Computed values

We ran r²SCAN on an O atom (bonded to 2 Ga and 1 Zn; 3.03 Å from the defect) at an O vacancy holding one H (charge +1; as H on metal; the missing O was bonded to 1 Ga and 3 Zn; nearest metals Zn at 1.8 Å, Zn at 1.9 Å, Zn at 2.6 Å, Ga at 3.0 Å and In at 3.4 Å) in non-crystalline InGaZnO4 (remark: not checked against measurements; a learned potential made the glass; without the cell's charged background, about 0.2 eV higher per unit of positive charge; with the core hole its sign may differ) and found that its initial-state O 1s binding energy relative to the average for oxygen in the defect-free film is -0.54 eV and its initial-state O 1s core-level binding energy shift relative to the same atom in the defect-free structure is 0.00 eV.
When an O atom (of a hydroxyl; neighbours Ga at 1.87 Å (which has 5 O), In at 2.18 Å (6 O); H at 0.984 Å; 0.98 Å from the defect) at interstitial H (charge +1; as a hydroxyl; nearest metals Ga at 2.5 Å, Ga at 2.6 Å, In at 2.7 Å, Ga at 2.7 Å and In at 2.9 Å) in a-InGaO (In:Ga = 1:2) is calculated with r²SCAN (remark: not checked against measurements; a learned potential made the glass; includes a lasting rearrangement of the glass; without the cell's charged background, about 0.2 eV higher per unit of positive charge; with the core hole its sign may differ), the initial-state O 1s binding energy relative to the average for oxygen in the defect-free film is 0.38 eV and the initial-state O 1s core-level binding energy shift relative to the same atom in the defect-free structure is 0.22 eV.
When an O atom (bonded to 1 In, 1 Ga and 2 Zn; 2.54 Å from the defect) at an O vacancy holding one H (charge +1; as H on metal; the missing O was bonded to 1 In and 3 Zn; nearest metals Zn at 2.0 Å, Zn at 2.1 Å, Zn at 2.4 Å, In at 2.5 Å and In at 3.0 Å) in amorphous phase of In-Ga-Zn-O with 3:1:1 cation stoichiometry is calculated with r²SCAN (remark: not checked against measurements; a learned potential made the glass; without the cell's charged background, about 0.2 eV higher per unit of positive charge; with the core hole its sign may differ), the initial-state O 1s binding energy relative to the average for oxygen in the defect-free film is 0.12 eV and the initial-state O 1s core-level binding energy shift relative to the same atom in the defect-free structure is 0.34 eV.
We ran r²SCAN on an O atom (of a hydroxyl; neighbours Zn at 2.15 Å (which has 5 O), Zn at 2.20 Å (5 O), In at 2.25 Å (5 O), In at 2.61 Å (6 O); H at 0.998 Å; 1.0 Å from the defect) at interstitial H (charge -1; as a hydroxyl; nearest metals Zn at 2.3 Å, Zn at 2.3 Å, Zn at 2.5 Å, In at 2.6 Å and Ga at 2.7 Å) in amorphous In-Ga-Zn oxide (In:Ga:Zn = 5:1:6) (remark: not checked against measurements; a learned potential made the glass; it may ionize in a larger cell; metals trap two of the electrons, and in HSE06 such forms are almost never as stable as charge +1; includes a lasting rearrangement of the glass; without the cell's charged background, about 0.2 eV higher per unit of positive charge; with the core hole its sign may differ) and found that its initial-state O 1s binding energy relative to the average for oxygen in the defect-free film is 0.46 eV and its initial-state O 1s core-level binding energy shift relative to the same atom in the defect-free structure is 0.18 eV.
When an O atom (bonded to 3 Ga; 3.72 Å from the defect) at an O vacancy holding one H (charge -1; as H on metal; the missing O was bonded to 3 Ga; nearest metals Ga at 1.7 Å, Ga at 1.9 Å, Ga at 2.2 Å, Ga at 2.7 Å and Ga at 3.2 Å) in non-crystalline Ga2O3 is calculated with r²SCAN (remark: not checked against measurements; a learned potential made the glass; metals trap two of the electrons, and in HSE06 such forms are almost never as stable as charge +1; without the cell's charged background, about 0.2 eV higher per unit of positive charge; with the core hole its sign may differ), the initial-state O 1s binding energy relative to the average for oxygen in the defect-free film is 0.07 eV and the initial-state O 1s core-level binding energy shift relative to the same atom in the defect-free structure is -0.09 eV.
When an O atom (bonded to 3 Ga; 3.98 Å from the defect) at interstitial H (charge -1; as H on metal; nearest metals Ga at 1.7 Å, Ga at 1.8 Å, Ga at 2.3 Å, Ga at 2.8 Å and In at 3.3 Å) in a-InGaO (In:Ga = 1:5) is calculated with r²SCAN (remark: not checked against measurements; a learned potential made the glass; usually not the lowest form at this charge; without the cell's charged background, about 0.2 eV higher per unit of positive charge; with the core hole its sign may differ), the initial-state O 1s binding energy relative to the average for oxygen in the defect-free film is -0.50 eV and the initial-state O 1s core-level binding energy shift relative to the same atom in the defect-free structure is -0.10 eV.
When an O atom (bonded to 1 In, 1 Ga and 1 Zn; 2.86 Å from the defect) at interstitial H (charge +1; as a hydroxyl; nearest metals Zn at 2.4 Å, Zn at 2.5 Å, In at 2.6 Å, Ga at 2.6 Å and In at 2.7 Å) in amorphous phase of In-Ga-Zn-O with 1:3:2 cation stoichiometry is calculated with r²SCAN (remark: not checked against measurements; a learned potential made the glass; without the cell's charged background, about 0.2 eV higher per unit of positive charge; with the core hole its sign may differ), the initial-state O 1s binding energy relative to the average for oxygen in the defect-free film is -0.49 eV and the initial-state O 1s core-level binding energy shift relative to the same atom in the defect-free structure is 0.00 eV.
We ran r²SCAN on an O atom (bonded to 2 In and 1 Zn; 3.93 Å from the defect) at an O vacancy (charge 0; the missing O was bonded to 2 In and 2 Zn; nearest metals In at 2.0 Å, In at 2.2 Å, Zn at 2.6 Å, Zn at 3.1 Å and In at 3.7 Å) in amorphous phase of In-Ga-Zn-O with 2:1:2 cation stoichiometry (remark: not checked against measurements; a learned potential made the glass; it may ionize in a larger cell; with the core hole its sign may differ) and found that its initial-state O 1s binding energy relative to the average for oxygen in the defect-free film is -0.51 eV and its initial-state O 1s core-level binding energy shift relative to the same atom in the defect-free structure is 0.03 eV.
We ran r²SCAN on an O atom (bonded to 1 In and 3 Zn; 3.80 Å from the defect) at an O vacancy holding two H (charge 0; as two H on metals; the missing O was bonded to 4 Zn; nearest metals Zn at 1.9 Å, Zn at 2.0 Å, Zn at 2.1 Å, Zn at 2.1 Å and Zn at 3.7 Å) in amorphous phase of In-Ga-Zn-O with 1:1:4 cation stoichiometry (remark: not checked against measurements; a learned potential made the glass; includes a lasting rearrangement of the glass; with the core hole its sign may differ) and found that its initial-state O 1s binding energy relative to the average for oxygen in the defect-free film is -0.18 eV and its initial-state O 1s core-level binding energy shift relative to the same atom in the defect-free structure is -0.11 eV.
When an O atom (bonded to 3 Zn; 3.47 Å from the defect) at an O vacancy (charge 0; the missing O was bonded to 1 In and 3 Zn; nearest metals Zn at 1.7 Å, Zn at 1.8 Å, Zn at 2.1 Å, In at 2.2 Å and Zn at 2.9 Å) in amorphous In-Zn oxide (In:Zn = 1:5) is calculated with r²SCAN (remark: not checked against measurements; a learned potential made the glass; it may ionize in a larger cell; with the core hole its sign may differ), the initial-state O 1s binding energy relative to the average for oxygen in the defect-free film is -0.57 eV and the initial-state O 1s core-level binding energy shift relative to the same atom in the defect-free structure is -0.09 eV.
We ran r²SCAN on an O atom (bonded to 4 In; 3.56 Å from the defect) at an O vacancy (charge 0; the missing O was bonded to 2 In and 1 Ga; nearest metals In at 1.6 Å, In at 1.8 Å, Ga at 2.8 Å, In at 3.2 Å and In at 3.9 Å) in amorphous phase of In-Ga-Zn-O with 4:1:1 cation stoichiometry (remark: not checked against measurements; a learned potential made the glass; includes a lasting rearrangement of the glass; with the core hole its sign may differ) and found that its initial-state O 1s binding energy relative to the average for oxygen in the defect-free film is 0.57 eV and its initial-state O 1s core-level binding energy shift relative to the same atom in the defect-free structure is -0.11 eV.
When an O atom (bonded to 1 In, 1 Ga and 2 Zn; 3.88 Å from the defect) at an O vacancy (charge +2; the missing O was bonded to 2 Ga and 1 Zn; nearest metals Ga at 1.7 Å, Zn at 1.9 Å, Ga at 1.9 Å, Zn at 3.3 Å and In at 3.3 Å) in amorphous phase of In-Ga-Zn-O with 1:1:2 cation stoichiometry is calculated with r²SCAN (remark: not checked against measurements; a learned potential made the glass; the structure isn't a minimum in HSE06; includes a lasting rearrangement of the glass; without the cell's charged background, about 0.2 eV higher per unit of positive charge; with the core hole its sign may differ), the initial-state O 1s binding energy relative to the average for oxygen in the defect-free film is 1.15 eV and the initial-state O 1s core-level binding energy shift relative to the same atom in the defect-free structure is 0.53 eV.
When the model's only O atom bonded to two Al and two Zr in the amorphous Al2O3 in a stack of amorphous ZrO2 on an amorphous Al2O3 substrate is calculated with PBEsol on HSE06 geometries (remark: atoms' shifts narrowly missed their lab check; one small model of the interface; includes this model's interface dipole), the O 1s ΔBE (initial state) vs. the a-ZrO2 interior average is -0.02 eV.
When an O atom (bonded to 3 In and 1 Ga; 3.54 Å from the defect) at interstitial H (charge -1; as H on metal; nearest metals Ga at 1.6 Å, Ga at 2.0 Å, Ga at 2.8 Å, In at 3.2 Å and In at 3.2 Å) in amorphous In-Ga oxide (In:Ga = 1:1) is calculated with r²SCAN (remark: not checked against measurements; a learned potential made the glass; usually not the lowest form at this charge; without the cell's charged background, about 0.2 eV higher per unit of positive charge; with the core hole its sign may differ), the initial-state O 1s binding energy relative to the average for oxygen in the defect-free film is 0.15 eV and the initial-state O 1s core-level binding energy shift relative to the same atom in the defect-free structure is -0.01 eV.
We ran r²SCAN on an O atom (bonded to 4 Zn; 2.98 Å from the defect) at an O vacancy holding two H (charge +2; as one H on metal and a hydroxyl; the missing O was bonded to 2 In and 2 Zn; nearest metals Zn at 1.8 Å, Zn at 2.3 Å, In at 2.5 Å, In at 2.6 Å and Zn at 2.8 Å) in amorphous In-Zn oxide (In:Zn = 1:3) (remark: not checked against measurements; a learned potential made the glass; without the cell's charged background, about 0.2 eV higher per unit of positive charge; with the core hole its sign may differ) and found that its initial-state O 1s binding energy relative to the average for oxygen in the defect-free film is -0.41 eV and its initial-state O 1s core-level binding energy shift relative to the same atom in the defect-free structure is 0.16 eV.
When an O atom (bonded to 3 In; 3.96 Å from the defect) at interstitial H (charge +1; as a hydroxyl; nearest metals In at 2.6 Å, In at 2.7 Å, Ga at 2.9 Å, In at 3.0 Å and Ga at 3.1 Å) in amorphous In-Ga-Zn oxide (In:Ga:Zn = 3:1:2) is calculated with r²SCAN (remark: not checked against measurements; a learned potential made the glass; without the cell's charged background, about 0.2 eV higher per unit of positive charge; with the core hole its sign may differ), the initial-state O 1s binding energy relative to the average for oxygen in the defect-free film is -0.26 eV and the initial-state O 1s core-level binding energy shift relative to the same atom in the defect-free structure is 0.18 eV.